Simulation summary

ScCr₃As₃ (R3m) was studied in r2SCAN+rVV10, where its maximum local magnetic moment equals 3.23 μ_B, its net magnetization equals 0.29 T, its modulus of the electron spin polarization P(EF) equals 11 % and its energy of the lowest non-ferromagnetic order relative to the ferromagnetic state equals -164 meV per magnetic atom.

SrMn3O4 (Cm) was studied in r2SCAN+U, where its maximum local magnetic moment equals 4.03 μ_B, its net magnetization equals 0.00 T and its energy of the lowest non-ferromagnetic order relative to the ferromagnetic state equals -167 meV per magnetic atom.

Within r2SCAN+U, V₄SiO₆ (Pnma) is found to have a maximum local magnetic moment of 2.05 μ_B, a net magnetization of 0.00 T and an energy of the lowest non-ferromagnetic order relative to the ferromagnetic state of -476 meV per magnetic atom.

Within r2SCAN, NaAgFe₂S₄ (P2₁) is found to have a maximum local magnetic moment of 3.32 μ_B, a net magnetization of 0.00 T and an energy of the lowest non-ferromagnetic order relative to the ferromagnetic state of -460 meV per magnetic atom.

Within r2SCAN+U, PrEuTiO₄ (P4/nmm) (remark: 4f moments left out; the magnetic order is undecided) is found to have a maximum local magnetic moment of 6.27 μ_B, a net magnetization of 0.62 T, a modulus of the electron spin polarization P(EF) of 54 % and an energy of the lowest non-ferromagnetic order relative to the ferromagnetic state of -1 meV per magnetic atom.

Na₂SnRuO₆ (P2₁/c) was studied in r2SCAN, where its maximum local magnetic moment equals 1.09 μ_B, its net magnetization equals 0.21 T and its energy of the lowest non-ferromagnetic order relative to the ferromagnetic state equals 34 meV per magnetic atom.

Ti7Mn8Sn5 (I4/m) was studied in r2SCAN, where its maximum local magnetic moment equals 3.54 μ_B, its net magnetization equals 0.59 T and its modulus of the electron spin polarization P(EF) equals 42 %.

ZrTcO₄ (I4₁md) was studied in r2SCAN, where its maximum local magnetic moment equals 1.64 μ_B, its net magnetization equals 0.00 T and its energy of the lowest non-ferromagnetic order relative to the ferromagnetic state equals -97 meV per magnetic atom.